First-principles data

Crystal, Case, Method, Remark, Shortest bond from adsorbate As to surface Ru [Å]
AsH3 adsorbed on bare Ru(0001), "coverage 0.99 per nm², intact", RPBE, "at best metastable, as a reacted form is lower in r2SCAN+rVV10", 2.47